First-principles data

rhombohedral Cu2InAlO4 in R-3m, neutral Cu vacancy (V_Cu), 32-atom host supercell by DFT-PBEsol (remark: doubtful) → total magnetic moment per cell 0.461 μ_B, largest atomic spin magnetic moment 0.111 μ_B
monoclinic Ga2InAl2N5 in Cm by DFT-r2SCAN (remark: doubtful) → electron effective mass 0.32 m₀
Cu4Al3 in R-3m, (11-20) surface, 6.7 Å film by DFT-r2SCAN (remark: doubtful: it includes the strain energy of another functional's geometry) → surface formation energy 1.29 J/m²
(111)-oriented cubic NiCu2 surface in Fm-3m, 19.0 Å slab by DFT-r2SCAN (remark: doubtful: it includes the strain energy of another functional's geometry) → surface formation energy 1.18 J/m²
V5B2Si in Fmmm, Hf substituting for V (3-fold site), 1 in 20 by DFT-r2SCAN → a-axis length 8.206 angstrom, unit-cell parameter b 8.176 angstrom, c 10.82 angstrom, mean distance between the dopant and its 3 nearest neighbours 2.367 angstrom, volumetric strain based on volume per atom 2.454 %
rhombohedral BiSbSeTe2 in R3m, neutral Sb on the Bi site (Sb_Bi), biaxial ε∥ = +2.4% on (0001), 35 atoms/cell by PBE+D3(BJ) → mean outward NN displacement Δr around the defect -0.048 angstrom, largest host-atom relaxation distance 0.080 angstrom
triclinic Y2Ga2AlInN6 in P1, neutral N vacancy (V_N) (site 6 of 6), 36-atom cell, μi = μi(pure element) by DFT-r2SCAN (remark: doubtful: it includes the strain energy of another functional's geometry) → formation energy 3.07 eV
(11-20)-oriented hexagonal HfVN2 surface in P-6m2, 5.3 Å slab by DFT-PBEsol → density of electronic states g(E) within roughly 0.2 eV on either side of the Fermi level 0.512 states/eV per atom
monoclinic ZnS in Cm, Zn-site Li (Li_Zn) (site 5 of 5), 1 out of 15 by MACE-MPA-0 (machine-learned potential) → substitutional energy 0.06 eV
(001)-oriented monoclinic MgTiO3 surface in C2/m, 12.7 Å slab by DFT-r2SCAN → EA 3.48 eV
orthorhombic ZrTaWMoAl12 in Pmm2 by DFT-PBEsol → density of electronic states g(E) within roughly 0.4 eV on either side of the Fermi level 0.321 states/eV per atom, enthalpy of mixing ΔH_mix from the Pmmm end members Ta2WMoAl12 and Zr2WMoAl12 -6.579 meV/atom
cubic Ga4SbAs3 in P-43m, As-site S (S_As), dopant: S, 16.7% by DFT-PBEsol (remark: doubtful: the k-mesh, or the interpolation on it, may be too coarse) → mean distance between the dopant and its 4 nearest neighbours 2.511 angstrom